Simulation summary

* tetragonal (P42/nmc) HfO2 with Al on 3.12% of the cation sites and V on 3.12% of the cation sites, stress-free, one quasi-random Hf30AlVO64 cell: HSE06 (remark: not checked against measurements; the tetragonal cell is distorted, and is tetragonal only on average) shortest axis of the pseudocubic unit cell 5.054 Å, length of the middle pseudocubic axis 5.057 Å, longest pseudocubic lattice constant 5.197 Å
* tin-doped o-HfO2 (Pbcn), dopant content 12.5% of cation sites, zero pressure, one Hf28Sn4O64 SQS: r2SCAN+rVV10 (remark: not checked against measurements) shortest axis of the pseudocubic unit cell 4.889 Å, length of the middle pseudocubic axis 5.201 Å, longest pseudocubic lattice constant 5.709 Å
* monoclinic (P21/c) Hf0.5Zr0.5O2 with Al on 9.38% of the cation sites and P on 9.38% of the cation sites, stress-free, one quasi-random Hf13Zr13Al3P3O64 cell: LDA (remark: not checked against measurements) shortest axis of the pseudocubic unit cell 5.015 Å, length of the middle pseudocubic axis 5.095 Å, longest pseudocubic lattice constant 5.274 Å
* tetragonal (P42/nmc) phase of HfO2 doped with Gd on 6.25% of cation sites, with 1.56% of the O sites vacant for charge compensation, polar-phase (111) in-plane lattice, ε∥ = +1%, this phase in its lowest-energy epitaxial orientation, single quasirandom Hf30Gd2O63 supercell: LDA (remark: not checked against measurements; the tetragonal cell is distorted, and is tetragonal only on average) shortest axis of the pseudocubic unit cell 5.032 Å, length of the middle pseudocubic axis 5.053 Å, longest pseudocubic lattice constant 5.127 Å
* tetragonal (P42/nmc) HfO2 with Ce on 12.5% of the cation sites, with the dopants clustered on neighbouring sites, stress-free, Hf28Ce4O64 cell: HSE06 (remark: not checked against measurements; the tetragonal cell is distorted, and is tetragonal only on average) shortest axis of the pseudocubic unit cell 5.109 Å, length of the middle pseudocubic axis 5.139 Å, longest pseudocubic lattice constant 5.248 Å
* antipolar Pbca phase of Hf0.5Zr0.5O2 with Sc substituted on 6.25% of the cation sites and 1.56% of the O sites vacant for charge compensation, polar-phase (001) in-plane lattice, ε∥ = +2%, this phase in its lowest-energy epitaxial orientation, single quasirandom Hf15Zr15Sc2O63 supercell: r2SCAN (remark: not checked against measurements) shortest axis of the pseudocubic unit cell 4.954 Å, length of the middle pseudocubic axis 5.152 Å, longest pseudocubic lattice constant 5.362 Å
* vacancy-compensated La-doped HfO2 (monoclinic, P21/c) with 6.25% La on cation sites and 1.56% vacancies on O sites, polar-phase (001) in-plane lattice, ε∥ = +1%, this phase in its lowest-energy epitaxial orientation, single quasirandom Hf30La2O63 supercell: r2SCAN (remark: not checked against measurements) shortest axis of the pseudocubic unit cell 5.107 Å, length of the middle pseudocubic axis 5.259 Å, longest pseudocubic lattice constant 5.334 Å
* non-polar Pbcn phase of Hf0.5Zr0.5O2, polar-phase (001) in-plane lattice, ε∥ = 0%, this phase in its lowest-energy epitaxial orientation, single quasirandom Hf16Zr16O64 supercell: LDA (remark: not checked against measurements) shortest axis of the pseudocubic unit cell 4.997 Å, length of the middle pseudocubic axis 5.198 Å, longest pseudocubic lattice constant 5.537 Å
* antipolar orthorhombic (Pbca) HfO2 with W on 12.5% of the cation sites and compensating vacancies on 6.25% of the cation sites, stress-free, one quasi-random Hf26W4O64 cell: r2SCAN (remark: not checked against measurements) shortest axis of the pseudocubic unit cell 4.973 Å, length of the middle pseudocubic axis 5.060 Å, longest pseudocubic lattice constant 5.209 Å
* antipolar orthorhombic (Pbca) Hf0.5Zr0.5O2 with Al on 6.25% of the cation sites and compensating vacancies on 1.56% of the O sites, clamped to the polar phase's (001) plane at +2% biaxial strain, in its own lowest orientation, one quasi-random Hf15Zr15Al2O63 cell: r2SCAN+rVV10 (remark: not checked against measurements) shortest axis of the pseudocubic unit cell 4.919 Å, length of the middle pseudocubic axis 5.119 Å, longest pseudocubic lattice constant 5.345 Å
* tetragonal HfO2:Y,Nb (P42/nmc, 6.25% Y and 6.25% Nb relative to all cations), zero pressure, one Hf28Y2Nb2O64 SQS: PBEsol (remark: not checked against measurements) shortest axis of the pseudocubic unit cell 5.065 Å, length of the middle pseudocubic axis 5.077 Å, longest pseudocubic lattice constant 5.174 Å
* monoclinic (P21/c) ZrO2 with N on 1.56% of the anion sites and F on 1.56% of the anion sites, unstrained Zr32O62NF supercell: r2SCAN (remark: not checked against measurements) shortest axis of the pseudocubic unit cell 5.164 Å, length of the middle pseudocubic axis 5.220 Å, longest pseudocubic lattice constant 5.340 Å
* vacancy-compensated Y-doped Hf0.5Zr0.5O2 (monoclinic, P21/c) with 12.5% Y on cation sites and 3.12% vacancies on O sites, polar-phase (001) in-plane lattice, ε∥ = -2%, this phase in its lowest-energy epitaxial orientation, single quasirandom Hf14Zr14Y4O62 supercell: r2SCAN (remark: not checked against measurements) shortest axis of the pseudocubic unit cell 4.988 Å, length of the middle pseudocubic axis 5.167 Å, longest pseudocubic lattice constant 5.417 Å
* monoclinic (P21/c) Hf0.5Zr0.5O2 with Zn on 9.38% of the cation sites and compensating vacancies on 4.69% of the O sites, stress-free, one quasi-random Zr15Hf14Zn3O61 cell: HSE06 (remark: not checked against measurements) shortest axis of the pseudocubic unit cell 5.154 Å, length of the middle pseudocubic axis 5.157 Å, longest pseudocubic lattice constant 5.308 Å
* monoclinic (P21/c) Hf0.5Zr0.5O2 with Al on 6.25% of the cation sites and compensating vacancies on 1.56% of the O sites, stress-free, one quasi-random Hf15Zr15Al2O63 cell: HSE06 (remark: not checked against measurements) shortest axis of the pseudocubic unit cell 5.133 Å, length of the middle pseudocubic axis 5.149 Å, longest pseudocubic lattice constant 5.309 Å
* tetragonal (P42/nmc) ZrO2 with Ce on 9.38% of the cation sites, stress-free, one quasi-random Zr29Ce3O64 cell: HSE06 (remark: not checked against measurements) shortest axis of the pseudocubic unit cell 5.106 Å, length of the middle pseudocubic axis 5.109 Å, longest pseudocubic lattice constant 5.223 Å